Computed values

When PbCaTeBr2 in P2/m, no. 10 is calculated with r²SCAN+rVV10, the hole mass (harmonic mean over directions) is 1.130 m_e, the highest zone-centre vibration of the computed cell is 203.9 cm⁻¹ and the energy of mixing from Pb2TeBr2 and Ca2TeBr2 in the R-3m structure is -4.050 meV/atom.
We ran r2SCAN on LuBa2PO6 in Fm-3m, no. 225 (under biaxial strain of +0.8% in the (001) plane) and found that its static dielectric constant is 21.8.
We ran CHGNet 0.3.0 (machine-learned potential) on FeCaF6 in R-3, no. 148 and found that its volume is 16.3 Å³ per atom.
We ran r2SCAN on Zn2SiTe4 in I-42m, no. 121 and found that its density is 5.202 g/cm³, its mean distance to the nearest neighbour is 2.566 Å, its lattice constant a is 6.150 Å, its lattice constant c is 11.30 Å and its mean distance from Zn to its 4 nearest neighbours is 2.654 Å.
We ran HSE06 on SnZnAgRu in F-43m, no. 216 and found that its calculated band gap is 0.00 eV.
When MoTi3N2 in Imma, no. 74 is calculated with r2SCAN, the density of states within about 0.4 eV of the Fermi level is 0.622 states/eV per atom.
We ran r2SCAN on BaNaAs in F-43m, no. 216 and found that its calculated smallest direct gap is 1.914 eV.
We ran PBEsol on AgGe2SiP4 in Fmm2, no. 42 and found that its lowest optical phonon at the zone centre (negative if imaginary) is 72.92 cm⁻¹, its electron-phonon coupling constant λ is 0.607 and its electrons' mean free path at 300 K is 5.318 nm.
We ran r²SCAN+D4 on Ga3AlPAs3 in Pmm2 (+1% biaxial strain in the (001) plane) and found that its static dielectric constant is 12.1.
When Zn2PdLa in R3m, no. 160 is calculated with r2SCAN, the density is 7.359 g/cm³, the mean distance to the nearest neighbour is 2.686 Å, the lattice constant a is 4.439 Å, the lattice constant c is 14.92 Å and the mean distance from the Zn site to its first shell of neighbours is 2.804 Å.
We ran r2SCAN on LaCo in R-3m (remark: doubtful: the average over energy may be far from the value at the Fermi level itself, and can even change the other way) and found that its density of states within about 0.2 eV of the Fermi level is 1.399 states/eV per atom.
When Zn3Mg2S4Se in R3m, no. 160 is calculated with PBEsol (remark: without LO-TO splitting), the highest zone-center phonon frequency is 393 cm⁻¹.